{"compound": "tetragonal FeCrCaP2", "space_group": "#119", "method": "DFT (r2SCAN)", "mean Bader effective charge Q_B of Ca [e]": 1.44, "mean Bader effective charge Q_B of Cr [e]": 0.81, "mean Bader effective charge Q_B of Fe [e]": 0.33, "mean Bader effective charge Q_B of P [e]": -1.29}
{"compound": "LaRhIrP2", "space_group": "P4/nmm", "method": "DFT (r2SCAN)", "mean Bader effective charge Q_B of La [e]": 1.61, "mean Bader effective charge Q_B of Rh [e]": -0.29, "mean Bader effective charge Q_B of Ir [e]": -0.66, "mean Bader effective charge Q_B of P [e]": -0.33}
{"compound": "monoclinic PaAc2Rb3Te6", "space_group": "#12", "method": "r²SCAN+rVV10", "mean Bader effective charge Q_B of Rb [e]": 0.78, "mean Bader effective charge Q_B of Ac [e]": 1.89, "mean Bader effective charge Q_B of Pa [e]": 1.85, "mean Bader effective charge Q_B of Te [e]": -1.33}
{"compound": "La2IrPd3Ga4", "space_group": "P-4m2", "method": "DFT (r2SCAN)", "mean Bader effective charge Q_B of La [e]": 1.62, "mean Bader effective charge Q_B of Ir [e]": -1.16, "mean Bader effective charge Q_B of Pd [e]": -0.96, "mean Bader effective charge Q_B of Ga [e]": 0.20}
{"compound": "orthorhombic GeAsTe", "space_group": "#52", "method": "r²SCAN+rVV10", "mean Bader effective charge Q_B of Ge [e]": 0.42, "mean Bader effective charge Q_B of As [e]": -0.17, "mean Bader effective charge Q_B of Te [e]": -0.25}
{"compound": "triclinic Sr(OH)I·4H2O", "space_group": "#2", "method": "r²SCAN+rVV10", "mean Bader effective charge Q_B of Sr [e]": 1.69, "mean Bader effective charge Q_B of O [e]": -1.28, "mean Bader effective charge Q_B of H [e]": 0.61, "mean Bader effective charge Q_B of I [e]": -0.72}
{"compound": "orthorhombic RhRu6V5", "space_group": "#71", "method": "DFT (r2SCAN)", "mean Bader effective charge Q_B of V [e]": 1.15, "mean Bader effective charge Q_B of Ru [e]": -0.86, "mean Bader effective charge Q_B of Rh [e]": -0.57}
{"compound": "orthorhombic GaSc2Ge2", "space_group": "#71", "method": "DFT (r2SCAN)", "mean Bader effective charge Q_B of Sc [e]": 1.50, "mean Bader effective charge Q_B of Ga [e]": -0.40, "mean Bader effective charge Q_B of Ge [e]": -1.30}